DFT results

monoclinic ordered W0.5Mo0.5O3 (#7) was studied in DFT (r2SCAN), where its shortest distance from O to its first shell of neighbours equals 1.731 Å and its longest distance from O to its first shell of neighbours equals 1.915 Å.
tetragonal cesium superoxide (under 6 GPa pressure) was studied in DFT (r2SCAN) (remark: doubtful: two programs disagree under PBEsol), where its shortest distance from O to its first shell of neighbours equals 1.335 Å and its longest distance from O to its first shell of neighbours equals 1.335 Å.